crystal & space group & method & remark & energy of mixing ΔE_mix (reference states: TiS₂ and HfS₂, both in space group Fd-3m) [meV per atom] \\
\hline
Hf₃TiS₈ & R-3m, No. 166 & LDA & doubtful: the cell and its end members may not have kept one structure & 9.893 \\
HfTi₃S₈ & R-3m, No. 166 & GGA-PBEsol & doubtful: the cell and its end members may not have kept one structure & 9.055 \\